First-principles data

At the r2SCAN+rVV10 level, SrInSnBi in Pmmm shows a bulk modulus K of 43 GPa.
According to r2SCAN meta-GGA, RuCrNbTa in P4mm, tetragonal has a bulk modulus K of 247 GPa.
According to r2SCAN+rVV10, Ni2SnTe2 in P63/mmc has a bulk modulus K of 58 GPa.
According to r2SCAN+rVV10, Sc3YSb4 in Cmmm, orthorhombic has a bulk modulus K of 70 GPa.
At the r2SCAN+rVV10 level, alphaII-VO5P shows a bulk modulus K of 56 GPa.
According to r2SCAN+U, Ba3CoNb2O9 in P-3m1 has a bulk modulus K of 147 GPa.
According to r2SCAN meta-GGA, IrMg2Si in P63/mmc, hexagonal has a bulk modulus K of 117 GPa.
According to r2SCAN meta-GGA, Sc12Co6In in Im-3 has a bulk modulus K of 75 GPa.
At the r2SCAN meta-GGA level, Mn3Ta in P3m1, trigonal shows a bulk modulus K of 107 GPa.
According to r2SCAN meta-GGA, Pd2MgLa in Pmmn, orthorhombic has a bulk modulus K of 70 GPa.
According to r2SCAN+U, Na2MnP2O7 in P-1 has a bulk modulus K of 49 GPa.
According to r2SCAN meta-GGA, SnGaMg2La in I4mm, tetragonal has a bulk modulus K of 56 GPa.
At the r2SCAN meta-GGA level, InAu6Sr12 in Im-3, cubic shows a bulk modulus K of 22 GPa.
At the r2SCAN+U level, Nb2FeMg2O8 in C2/c, monoclinic shows a bulk modulus K of 143 GPa.
At the r2SCAN meta-GGA level, Sc2CuSe in Cmcm shows a bulk modulus K of 90 GPa.
According to r2SCAN meta-GGA, Cr2ScMnSe6 in R3, rhombohedral has a bulk modulus K of 74 GPa.
At the r2SCAN meta-GGA level, Al12Mn in Im-3, cubic shows a bulk modulus K of 82 GPa.
At the r2SCAN meta-GGA level, MoWZr in Imma, orthorhombic shows a bulk modulus K of 210 GPa.
At the r2SCAN+rVV10 level, CuBr-IV shows a bulk modulus K of 25 GPa. Experimentally, CuBr (F-43m) has a bulk modulus of 38.7 GPa.
According to r2SCAN meta-GGA, Chevrel-phase Mo6TbS8 has a bulk modulus K of 96 GPa.
According to r2SCAN meta-GGA, Zr4CuAl in P4/mcc has a bulk modulus K of 105 GPa.
At the r2SCAN meta-GGA level, Zn2HfCa in P4/mmm, tetragonal shows a bulk modulus K of 70 GPa.
According to r2SCAN meta-GGA, Al5Ni6Mg in Immm, orthorhombic has a bulk modulus K of 160 GPa.
According to r2SCAN+rVV10, C14H14Cl2N4Zn in P21 has a bulk modulus K of 14 GPa.